[optB88-vdW//r2SCAN+rVV10] clean W(110) surface, Hf(NO3)4 adsorbed on a full inhibitor layer of acetylacetone (enol) (bound by Hacac → C5H7O2* + ½ H2; 2.7 per nm²), surface cell area 1.48 nm² (remark: not checked against measurements): molecular adsorption energy (negative if bound) = -1.01 eV
[optB88-vdW//r2SCAN+rVV10] OH- and NH-terminated β-Si3N4(0001) (6.0 OH/nm², 6.0 NH/nm²), (2,4-dimethylpentadienyl)(ethylcyclopentadienyl)ruthenium adsorbed, surface cell area 1.50 nm² (remark: not checked against measurements; the slab has a lower form): molecular adsorption energy (negative if bound) = -1.14 eV
[r2SCAN+rVV10] bare Mo(110), tetrakis(dimethylamido)titanium adsorbed, 1.12 nm² cell: molecular adsorption energy (negative if bound) = -3.53 eV
[r2SCAN+rVV10] amorphous HfO2 surface with an OH density of 6.7 nm⁻², dimethylbis(methylcyclopentadienyl)hafnium adsorbed on a full inhibitor layer of butanethiol (bound by BuSH + OH* → C4H9S* + H2O; 3.3 per nm²), less one molecule per cell,, surface cell area 1.19 nm² (remark: not checked against measurements; one patch of a glass that a learned potential made): molecular adsorption energy (negative if bound) = -0.87 eV
[rev-vdW-DF2//r2SCAN+rVV10] methylated amorphous SiO2 (a model of SiOCH), with 2.8 Si-CH3 and 1.4 OH per nm², H2O adsorbed on a full inhibitor layer of bis(dimethylamino)dimethylsilane (bound by SiMe2(NMe2)2 + H* → SiC4H12N* + C2H7N; 0.7 per nm²), 1.45 nm² cell (remark: r2SCAN+rVV10 missed its lab check on layers' densities and losses; one patch of a glass that a learned potential made; the slab may have a lower form): molecular adsorption energy (negative if bound) = -0.28 eV
[rev-vdW-DF2//r2SCAN+rVV10] amorphous Al2O3 surface with an OH density of 7.2 nm⁻², H2 adsorbed on a full inhibitor layer of acetic acid (bound by AcOH + OH* → C2H3O2* + H2O; 5.4 per nm²), surface cell area 1.11 nm² (remark: r2SCAN+rVV10 missed its lab check on layers' densities and losses; one patch of a glass that a learned potential made; the reference surface relaxed to a lower form; the slab has a lower form): molecular adsorption energy (negative if bound) = -0.09 eV
[rev-vdW-DF2//r2SCAN+rVV10] clean (100)-oriented TiN surface, Mo(C6H6)2 adsorbed on a full inhibitor layer of aniline (bound by aniline → C6H6N* + ½ H2; 4.5 per nm²), less one molecule per cell,, surface cell area 1.78 nm² (remark: not checked against measurements; a structure isn't fully relaxed): molecular adsorption energy (negative if bound) = -0.62 eV
[rev-vdW-DF2//r2SCAN+rVV10] clean Ru(0001) surface, tetrakis(tert-butoxo)hafnium adsorbed on a full inhibitor layer of pyridine (bound by pyridine → pyridine*; 2.5 per nm²), less one molecule per cell,, surface cell area 1.57 nm² (remark: not checked against measurements): molecular adsorption energy (negative if bound) = -0.73 eV